Formula; Symmetry; System; Functional; Result
Zr2SSeTe2; P3m1, #156; biaxial ε∥ = -3%, (0001) plane; r2SCAN+rVV10; minimum optical phonon frequency ω_min at the Γ point (imaginary modes negative) 23.84 cm-1
Be2SSe; P-4m2, #115; biaxial ε∥ = +1%, (100) plane; r²SCAN; "minimum optical phonon frequency ω_min at the Γ point (imaginary modes negative) 192.5 cm-1; isotropic average of the lattice thermal conductivity tensor at 300 K 71.49 W/m·K; lattice thermal conductivity perpendicular to the c axis at 300 K 77.87 W/m·K; κL along the c axis at 300 K 58.74 W/m·K; κl,avg (300 K, no isotope scattering) 86.70 W/m·K"